At the DFT-r2SCAN level, LaCuS2 in P21/c shows an abs(C$_Q$) for Cu of 12.2 MHz and a maximum copper nuclear quadrupole resonance (NQR) frequency of 6.14 MHz.

According to DFT-r2SCAN, tetragonal SrMn$_2$AsP in I4mm has an abs(C$_Q$) for Mn of 21.8 MHz, a maximum manganese nuclear quadrupole resonance (NQR) frequency of 6.19 MHz, an EFG V$_{zz}$ (As) of -0.25 ×10²¹ V/m², an asymmetry parameter of the electric field gradient at As of 0.00, an abs(C$_Q$) for As of 1.89 MHz and a maximum arsenic nuclear quadrupole resonance (NQR) frequency of 0.946 MHz.